amorphous GaZnO_x (Ga/Zn = 1/5), Ga atom (bonded to 5 O at 1.87 to 2.08 Å), defect-free, quenched sample 1 / HSE06 on r²SCAN geometries (remark: such values missed their lab check; a learned potential made the glass) / quadrupole coupling C_Q of ⁷¹Ga 9.0 MHz